Computed values

Within r²SCAN, an O atom (bonded to 1 In and 2 Ga; 3.53 Å from the defect) at interstitial H (charge +1; as a hydroxyl; nearest metals Ga at 2.5 Å, Zn at 2.5 Å, Zn at 2.9 Å, In at 3.1 Å and In at 3.4 Å) in a-InGaZnO4 (low density, 5.24 g/cc) (remark: such values missed their lab check; a learned potential made the glass) is found to have a C_Q(¹⁷O) of 6.42 MHz and an electric field gradient asymmetry parameter of 0.23.